DFT results

When the gas-phase dissociative electron attachment e⁻ + WCl5(NHMe) → WCl4(NHMe)⁻ + Cl is calculated with PBE0-D3(BJ)//ωB97X-D3(BJ) (remark: not checked against measurements), the 0 K thermochemical limit for the reaction is -0.75 eV.
When TiRuGe (Ima2) (r2SCAN structure, axes c < a < b) is calculated with r2SCAN+SOC, the ballistic conductance per unit area across the (111) plane is 0.192 ×10¹⁵ S/m².
We ran HSE06 on r2SCAN geometries on a Ga atom (bonded to 4 O; 3.30 Å from the defect) at an O vacancy holding two H (charge 0; as two H on metals; the missing O was bonded to 3 Ga; nearest metals Ga at 1.6 Å, Ga at 2.2 Å, Ga at 3.1 Å, Zn at 3.2 Å and Ga at 3.3 Å) in amorphous Ga-Zn oxide (Ga:Zn = 2:1) (remark: such values missed their lab check; a learned potential made the glass) and found that its ⁷¹Ga C_Q is -14.0 MHz.
We ran rev-vdW-DF2 on O2* dissociation to 2 O* on Rh(111) pre-covered with 6.0 Cl atoms/nm² (1.01 nm² of surface per periodic cell) (remark: this method missed its lab check on clean surfaces' barriers; any barrier to entering the layer is left out) and found that its transition-state energy relative to the gas-phase reactant is -0.99 eV.
We ran LAK on r2SCAN geometries on an O atom (bonded to 2 In and 1 Ga; 3.39 Å from the defect) at interstitial H (charge -1; as a hydroxyl; nearest metals Ga at 2.4 Å, Zn at 2.6 Å, Ga at 2.6 Å, Ga at 2.6 Å and In at 2.9 Å) in amorphous phase of In-Ga-Zn-O with 2:1:1 cation stoichiometry (remark: such values missed their lab check; a learned potential made the glass; the structure isn't a minimum in HSE06; metals trap two of the electrons, and in HSE06 such forms are almost never as stable as charge +1; includes a lasting rearrangement of the glass) and found that its ¹⁷O C_Q is 4.05 MHz.
We ran HSE06 + Boltzmann transport with a constant mean free path on Rh2Sb (Pnma) (DFT-r2SCAN optimised structure, b0 < a0 < c0) (remark: not checked against measurements) and found that its orbital contribution to the transverse MR ratio (3-axis avg., B·λ = 100 T·nm) is 2.0 %, its orbital contribution to the transverse MR ratio (3-axis avg., B·λ = 1000 T·nm) is 62 %, its orbital magnetoresistance with field parallel to current (average of three axes, B times mean free path = 100 T nm) is 0.79 % and its orbital magnetoresistance with field parallel to current (average of three axes, B times mean free path = 1000 T nm) is 15 %.
We ran PBE0-D3(BJ) on gaseous TaF2 (remark: a ground state's spin is unsure) and found that its Ta-F bond length (central atom to ligand) is 1.874 Å, its partial charge on the central Ta from IAO population analysis is 1.00 e and its Bader charge of the central Ta atom is 1.45 e.
When one Cr atom on free-standing monolayer 1H-WSe2 with two Se vacancies, one in each face and as close as they can be is calculated with rev-vdW-DF2 on r2SCAN+rVV10 geometries (remark: the same calculation in r2SCAN+rVV10 missed its lab check; the top is a crossing of two electronic states), the transition-state energy relative to the isolated atom, for passage through the sheet is -0.73 eV and the energy of the penetration transition state referenced to the adatom on the pristine sheet is 0.16 eV.
We ran PBE0-D3(BJ)/SMD//B3LYP-D4 on the aqueous Ge(SiH3)(OH)2-SiH3 + HF + H3O⁺ reaction (Ge–Si cleavage, SiGe cluster model) (associative route in 1 M pre-associated etchant with 3 extra explicit solvent waters) (remark: this method missed its lab check) and found that its Gibbs energy change ΔG for forming the prereaction complex from the separated reactants at 25 °C is 3.1 kJ/mol, its Gibbs energy of activation for TS1 measured from the separated reactants (Ge-F formation and H transfer, 25 °C) is 19.8 kJ/mol, its ΔG(INT1, adduct) at 25 °C relative to separated reactants is 6.0 kJ/mol, its Gibbs energy of the 2nd intermediate with respect to the infinitely separated reactants at 25 °C (bond ruptured, new group attached to the centre) is 158.2 kJ/mol and its relative Gibbs energy of the post-reaction complex (25 °C, separated reactants as zero) is -13.4 kJ/mol.
When an O atom (bonded to 2 In and 2 Zn; 3.58 Å from the defect) at an O vacancy holding two H (charge +2; as one H on metal and a hydroxyl; the missing O was bonded to 2 In and 1 Ga; nearest metals Ga at 1.7 Å, In at 2.1 Å, Zn at 3.2 Å, In at 3.3 Å and Zn at 3.4 Å) in amorphous In-Ga-Zn oxide (In:Ga:Zn = 5:1:6) is calculated with r2SCAN meta-GGA (remark: such values missed their lab check; a learned potential made the glass), the ¹⁷O C_Q is 5.18 MHz and the asymmetry parameter η of the electric field gradient tensor is 0.59.
We ran ωB97M-V//ωB97X-D3(BJ) on gaseous CoCl(NMe3) (name: chloro(trimethylamine)cobalt) (remark: not checked against measurements) and found that its AIE is 7.02 eV.
When gaseous Ni(CO)3(N2) (name: tricarbonyl(dinitrogen)nickel) is calculated with B2GP-PLYP-D3(BJ)//ωB97X-D3(BJ) (remark: not checked against measurements; the double hybrid and the other functionals disagree), the AIE is 9.84 eV.
When the acid dissociation [Zn(C2H7O7P2)(H2O)4]⁺ ⇌ [Zn(C2H6O7P2)(H2O)4] + H⁺ in water (ligand, in any protonation state: 1-hydroxyethane-1,1-diphosphonate) is calculated with ωB97M-V/SMD//B3LYP-D4 with no outer waters and a literature proton hydration energy (remark: this method missed its lab check; the method's mean absolute error on like measurements is 4.1 log units), the −log Ka at 25 °C is -2.4 and the standard Gibbs free energy of reaction at 25 °C is -13.4 kJ/mol.
We ran ωB97M-V//ωB97X-D3(BJ) on the C2H3⁺ + CH3 + 2e⁻ channel in electron ionization of gas-phase C3H6 (parent molecule: propene) and found that its 0 K thermochemical limit for the reaction is 12.78 eV.
We ran r2SCAN meta-GGA on a Zn atom (neighbours O at 1.94, 2.00, 2.06 and 2.20 Å; nearest metal Zn at 3.11 Å; 2.09 Å from the defect) at an O vacancy (charge +1; the missing O was bonded to 2 In and 2 Zn; nearest metals Zn at 1.8 Å, In at 2.0 Å, Zn at 2.1 Å, In at 2.4 Å and Ga at 3.4 Å) in amorphous InGaZnO4 generated with a cooling rate of 270 K/ps (remark: not checked against measurements; a learned potential made the glass; it may ionize in a larger cell; the isotropic part lacks core polarization; this form is never the stable one in HSE06) and found that its a_iso(⁶⁷Zn) is 62.6 MHz, its ⁶⁷Zn hyperfine principal value (smallest in magnitude) is 59.7 MHz, its principal ⁶⁷Zn HFCC (middle in magnitude) is 60.8 MHz and its largest-magnitude ⁶⁷Zn A-tensor principal component is 67.3 MHz.
When Ti on Ge's site in α-GeSe (Pnma) is calculated with HSE06 hybrid DFT (remark: a further charge may be stable; this method missed its lab check), the maximum stable charge state, q_max is 1 e.
We ran transition-state theory on rev-vdW-DF2//r2SCAN+rVV10 on the reaction Mo(cht)(CO)3 → C10H7MoO3* + H* (by C-H scission; Mo(cht)(CO)3 = tricarbonyl(cycloheptatriene)molybdenum) on clean TiSi2(001) with the C54 structure (at a gas pressure of 10 Pa, in a 1.57 nm² simulation cell) (remark: this method missed its lab check on sticking probabilities; a lower path may exist; a lower, reacted state exists; assumes that the H is carried off; includes a rearrangement of the surface; other bonds change too; the adsorbed molecule has a nearly broken bond; the slab has a lower form) and found that its log10(r_net / s⁻¹) per site at 150 °C, competing reactions neglected is -0.4, its log10(r_net / s⁻¹) per site at 250 °C, competing reactions neglected is 1.7, its log10(r_net / s⁻¹) per site at 350 °C, competing reactions neglected is 3.1 and its log10(r_net / s⁻¹) per site at 450 °C, competing reactions neglected is 3.8.
We ran r2SCAN+rVV10 on tetragonal (P42/nmc) ZrO2 with Ge on 12.5% of the cation sites, with the dopants filling adjacent cation planes in turn, normal to the polar phase's b axis (stress-free, Zr28Ge4O64 cell) (remark: this method missed its lab check) and found that its average low-frequency dielectric constant at constant strain is 29.9, its minimum principal value of the static relative permittivity tensor at fixed strain is 21.7, its middle principal static relative permittivity at fixed strain is 33.0 and its largest principal static εr at constant strain is 34.9.
We ran PBE0-D3(BJ)//ωB97X-D3(BJ) on the gas-phase dissociation TaCl3(NMe2) → TaCl3 + NMe2 (remark: not checked against measurements; a ground state's spin is unsure) and found that its energy required to break the bond at T = 0 K is 3.79 eV.
When TiAs2 (Pnnm) (axes c < a < b) is calculated with r2SCAN meta-GGA, the lattice parameter a is 8.935 Å, the b is 13.229 Å and the c is 3.490 Å.
When a Si dangling bond (backed by two C and one N) near the interface of nitrided SiO2 on 4H-SiC(11-20) (0.6 Å into the 4H-SiC from interface 1, total charge 0, reaction: Si• + HCl → Si-Cl + H) is calculated with RPBE (remark: one path at one site in one model; the start is hardly a minimum; the reactants have a lower arrangement; the products have a lower arrangement; not checked against measurements), the energy change of the reaction (products minus reactants) is -0.43 eV.
We ran binary-encounter-Bethe (BEB) theory on Hartree-Fock orbitals with an ωB97M-V threshold on gaseous AlBr3(PMe3) (name: tribromo(trimethylphosphine)aluminium) (remark: not checked against measurements) and found that its maximum total electron-impact ionization cross section is 26.2 Å² and its incident electron energy at maximum ionization cross section is 64 eV.
We ran r2SCAN+rVV10//rev-vdW-DF2 on Ta(NH)F4* decomposition to TaF4* and NH* over the N-terminated (10-11) facet of epsilon-TaN (remark: the same calculation in rev-vdW-DF2 missed its lab check) and found that its Ea from the adsorbed reactant is 0.57 eV.
We ran HSE06 hybrid DFT on a Si dangling bond (backed by two N and one O) with added Cl near the interface of SiO2 on Si3N4 (z = 0.7 Å into amorphous Si3N4, with z = 0 at interface 2) (remark: one site in one model; its depth differs with its charge; the site was built around H, so may be tight; a lower structure may be missing; not checked against measurements) and found that its energy required to remove the Cl atom to a free atom, with the Fermi level at the VBM of amorphous Si3N4 is 2.03 eV.